Computed values

crystal & case & functional & remark & result \\
\hline
pristine TiN(100) & Mo(CO)6 adsorbed on a full inhibitor layer of N,N-dimethylaniline (bound by PhNMe2 → C8H10N* + ½ H2; 2.2 per nm²), 1.78 nm² cell & r2SCAN+rVV10 & - & d(O_mol···H_inh), shortest 2.64 Å; precursor Mo height relative to the top of the undisturbed layer (highest heavy atom) 2.7 Å; total Bader charge of the adsorbed molecule -0.04 e \\
Ru (0001), bare & tricarbonyl(trimethylenemethane)ruthenium adsorbed on a full inhibitor layer of butyl(dimethylamino)dimethylsilane (bound by SiMe2(nBu)(NMe2) → SiC8H20N* + ½ H2; 1.9 per nm²), 1.57 nm² cell & r2SCAN+rVV10 & it binds more strongly between the inhibitors & d(O_mol···H_inh), shortest 2.53 Å; precursor Ru height relative to the top of the undisturbed layer (highest heavy atom) 0.0 Å; total Bader charge of the adsorbed molecule -0.03 e \\
dehydrated amorphous SiO₂ with 1.4 free OH groups per nm² and strained, exposed Si atoms & tricarbonyl(trimethylenemethane)ruthenium adsorbed on a full inhibitor layer of butanethiol (bound by BuSH → C4H9S* + H*; 0.7 per nm²), 1.45 nm² cell & r2SCAN+rVV10 & one patch of a glass that a learned potential made; the slab has a lower form & d(O_mol···H_inh), shortest 2.18 Å; precursor Ru height relative to the top of the undisturbed layer (highest heavy atom) 1.4 Å; total Bader charge of the adsorbed molecule -0.01 e \\
Cu (111), bare & Co(CO)3(NO) adsorbed on a full inhibitor layer of aniline (bound by aniline → C6H6N* + ½ H2; 5.4 per nm²), 1.48 nm² cell & r2SCAN+rVV10 & - & d(O_mol···H_inh), shortest 2.66 Å; precursor Co height relative to the top of the undisturbed layer (highest heavy atom) 4.0 Å; total Bader charge of the adsorbed molecule -0.01 e \\
amorphous Al₂O₃ with 7.2 OH/nm² & bis(acetylacetonato)dioxomolybdenum adsorbed on a full inhibitor layer of acetylacetone (enol) (bound by Hacac + OH* → C5H7O2* + H2O; 3.6 per nm²), less one molecule per cell,, 1.11 nm² cell & r2SCAN+rVV10 & crowded by its periodic images; one patch of a glass that a learned potential made; the slab has a lower form & d(O_mol···H_inh), shortest 2.30 Å; precursor Mo height relative to the top of the undisturbed layer (highest heavy atom) 1.0 Å; total Bader charge of the adsorbed molecule -0.02 e \\